BaNiCuAs<sub>2</sub> (space group I-4m2), (103) surface, top layer Cu, then As by r2SCAN → work function 3.56 eV
YScCu<sub>2</sub>As<sub>4</sub> (space group P4mm), (001) surface, top layer half a plane of As, then Y by r2SCAN → work function 5.11 eV
B2 Fe3 U1(10-10) (space group P6/mmm, no. 191), terminated by B over 2 Fe by r2SCAN → work function 5.00 eV
Sr<sub>4</sub>Ti<sub>4</sub>O<sub>11</sub> (space group Amm2), (100) surface, top layer Sr<sub>2</sub>O, then O by r2SCAN → work function 2.60 eV
Nb<sub>4</sub>CuSi (space group P4/mcc), (001) surface, top layer CuSi, then 4 Nb by r2SCAN → work function 4.54 eV
ScCoP (space group Pnma), (001) surface, top layer Sc, then P by r2SCAN → work function 2.89 eV
Zr<sub>3</sub>Fe (space group C2/m), (001) surface, top layer Zr, then Fe by r2SCAN → work function 3.01 eV
InAl<sub>3</sub>N<sub>4</sub> (space group Cm), (001) surface, top layer In, then N by r2SCAN → work function 4.34 eV
BaSrMg2 (space group Fm-3m), (100) surface, ending in half a plane of Mg over BaSr by r2SCAN → work function 3.07 eV
Sm<sub>2</sub>Mn<sub>12</sub>P<sub>7</sub> (space group P-6), (21-30) surface, top layer Mn, then P (out of MnP), Mn, P, Mn, Mn (out of MnP), Mn and SmMnP by r2SCAN → work function 3.29 eV
TaAs (space group I4<sub>1</sub>md), (101) surface, top layer half a plane of As, then As and Ta by r2SCAN → work function 5.24 eV
Y2CuGe6 (space group Amm2), (011) surface, ending in Ge over Y, Ge and Ge by r2SCAN → work function 4.02 eV
Ca<sub>2</sub>Au<sub>2</sub>Pb (space group P4/mbm), (201) surface, top layer Au, then Ca by r2SCAN → work function 3.10 eV
MgIr<sub>3</sub>Si<sub>7</sub> (space group R-3c), (10-11) surface, top layer half a plane of IrSi, then Si, Si, IrSi and Si by r2SCAN → work function 4.70 eV
PdTe<sub>2</sub> (space group P-3m1), (10-10) surface, top layer Te, then Pd by r2SCAN+rVV10 → work function 4.92 eV
Fe<sub>11</sub>Si (space group Cmmm), (100) surface, top layer Fe<sub>11</sub>Si, then Fe<sub>11</sub>Si by r2SCAN → work function 4.80 eV
NbW<sub>5</sub> (space group Cmmm), (001) surface, top layer 3 W, then NbW<sub>2</sub> by r2SCAN → work function 4.79 eV
Ta<sub>8</sub>CN<sub>7</sub> (space group Fm-3m), (111) surface, top layer N (out of 4 N), then 4 Ta by r2SCAN → work function 4.95 eV
FePd<sub>7</sub> (space group Fm-3m), (100) surface, top layer FePd<sub>3</sub>, then 4 Pd by r2SCAN → work function 4.92 eV
B1 Co4 Tb1(10-11) (space group P6/mmm, no. 191), terminated by half a plane of Tb over Co by r2SCAN → work function 3.78 eV
Sc<sub>3</sub>C (space group R-3m), (01-12) surface, top layer Sc, then ScC by r2SCAN → work function 2.77 eV
SmIr<sub>3</sub>B<sub>2</sub> (space group P6/mmm), (10-11) surface, top layer half a plane of Ir, then B by r2SCAN → work function 3.99 eV
corundum-type Ti2O3 (space group R-3c), (10-11) surface, ending in O over Ti, O and Ti by r2SCAN → work function 3.51 eV; vs experiment: Ti2O3 (R-3c): work function 3.9 eV (single crystal, (10-12) face, UHV cleaved)
HfTi<sub>2</sub>N (space group Cmmm), (010) surface, top layer Ti, then HfN by r2SCAN → work function 3.42 eV
CaRu<sub>2</sub>Al<sub>10</sub> (space group Cmcm), (111) surface, top layer 2 Al, then Al by r2SCAN → work function 4.15 eV
SrCu<sub>2</sub>Sn<sub>2</sub> (space group C2/m), (40-1) surface, top layer Cu, then SrSn<sub>2</sub> by r2SCAN → work function 3.58 eV
Zr<sub>9</sub>S<sub>2</sub> (space group I4<sub>1</sub>/amd), (101) surface, top layer ZrS (out of ZrS<sub>2</sub>), then 2 Zr by r2SCAN → work function 3.35 eV
Heusler Co<sub>2</sub>MnGa (space group Fm-3m), (111) surface, top layer half a plane of Co, then Ga by r2SCAN → work function 4.39 eV
La<sub>3</sub>Ni<sub>2</sub>P<sub>2</sub>N<sub>3</sub> (space group I4/mmm), (103) surface, top layer half a plane of La, then La and Ni by r2SCAN → work function 2.95 eV
NdAuSn (space group P6<sub>3</sub>mc), (0001) surface, top layer half a plane of Nd, then Au by r2SCAN → work function 2.01 eV
Sc3SnC (space group Pm-3m), (110) surface, ending in half a plane of Sc over ScSnC by r2SCAN → work function 2.63 eV
Ba<sub>5</sub>P<sub>9</sub> (space group Fdd2), (100) surface, top layer P, then P, P and P by r2SCAN+rVV10 → work function 4.17 eV